formula, space group, system, method, remark, result
Ti₂HfSiO₈, P2, -, RS-DDH, -, calculated largest energy gap near the Fermi level 4.418 eV; calculated energy gap between occupied and unoccupied states 4.418 eV
HgZn5S6, P3m1, "neutral S interstitial, 48-atom cell, from the pure elements", PBEsol, -, E_f 1.61 eV
InRu₂Ta, P4/mmm, "Ge_In, sublattice concentration 1/8", PBEsol, doubtful, total spin magnetic moment of the cell 0.283 Bohr magnetons; largest local magnetic moment (spin contribution) 0.017 Bohr magnetons
iron monosilicide, Pm3̄m, "(110) surface plane, 9.7-Å-thick slab", r2SCAN, -, average nearest-neighbor distance 2.330 angstrom; slab thickness between the outermost nuclei 7.826 angstrom; minimum nearest-neighbour distance 2.304 angstrom
Ni₂PdSc, P4/mmm, "Va_Ni⁰, supercell of 32 atoms", PBEsol, -, density of states within about 0.4 eV of the Fermi energy 0.948 states/eV per atom; spin polarization ratio near the Fermi energy -16.23 %; largest local magnetic moment (spin contribution) 0.212 Bohr magnetons
SnCu₃, P6₃/mmc, -, r2SCAN, -, a 5.507 angstrom; c-axis length 4.276 angstrom
IrAsTe, P2₁3, "Ir_As⁰, 48-atom cell, μi = μi(pure element)", r2SCAN+rVV10, doubtful: it includes the strain energy of another functional's geometry, E_f 2.93 eV
In₄Rh₆NbTi, I4/mmm, -, LDA, doubtful: it includes the strain energy of another functional's geometry, ΔE_mix vs. P4/mmm TiRh₃In₂ and P4/mmm NbRh₃In₂ 29.05 meV/atom
CuPdBaSb₂, P4/nmm, "(100) surface plane, 7.0-Å-thick slab", HSE06, -, electron work function 4.07 eV
Au6CuIn3, R-3, "Ga substituting for Au (next to 5 Au, 1 Cu and 5 In), 1 in 24", vdW-DF-cx, -, density of states within about 0.4 eV of the Fermi energy 0.307 states/eV per atom
GaInNAs, Pmm2, "Va_As⁰, supercell of 32 atoms", r2SCAN, -, density of states within about 0.4 eV of the Fermi energy 0.085 states/eV per atom
TiNbCo2Pt2Al2, C222, -, mBEEF, -, magnetic moment per atom 0.28 μB/atom
SnSTe, C2, "Hᵢ⁰, supercell of 24 atoms", MS-PBEl, -, density of states within about 0.4 eV of the Fermi energy 0.230 states/eV per atom
Pd₄Os₃, C2/m, -, HSE06, -, V/N 14.3 Å^3/atom
ZnCu₃, I4/mmm, "Cd_Zn, sublattice concentration 1/9", HSE06, -, density of states within about 0.4 eV of the Fermi energy 0.227 states/eV per atom
MgPt6Pd, Fm-3m, "neutral H interstitial, 32-atom cell", r2SCAN, -, density of states within about 0.4 eV of the Fermi energy 0.892 states/eV per atom
A15 Nb3Pt, Pm-3n, "Cr substituting for Pt, 1 in 8", r2SCAN+rVV10, -, substitution energy E_sub 1.72 eV
SnHfSe₂Te₂, C2/m, "(100) surface plane, 18.6-Å-thick slab", r2SCAN, -, electron work function 5.38 eV
Pt₉TaHf₂, P4/mmm, "Mo_Hf, sublattice concentration 1/4", r2SCAN, -, density of states within about 0.4 eV of the Fermi energy 0.380 states/eV per atom; spin polarization ratio near the Fermi energy 33.21 %; total spin magnetic moment of the cell 3.882 Bohr magnetons; largest local magnetic moment (spin contribution) 2.511 Bohr magnetons
Al₂CuPt₂Ti, P2/m, -, r2SCAN, -, density of states within about 0.4 eV of the Fermi energy 0.413 states/eV per atom
TaTi₂SiGe₅, C2, -, WC, doubtful: it includes the strain energy of another functional's geometry, ΔEf -0.47 eV atom⁻¹
SnNi₂Y₂, P4/mbm, "(100) surface plane, 7.3-Å-thick slab", PBEsol, -, density of states within about 0.2 eV of the Fermi energy 0.743 states/eV per atom
Mg7InSn2, I4/mmm, -, PBEsol, -, elastic constant C33 58.51 GPa; elastic constant C44 21.26 GPa; ν (Hill average) 0.324; polycrystalline P-wave velocity 4.252 km/s; polycrystalline transverse sound velocity 2.171 km/s; Debye temperature from elastic wave velocities 250.4 K
LaRuPdSi2, I-4m2, "Y substituting for La, 1 in 9", r2SCAN, -, substitution energy E_sub -0.21 eV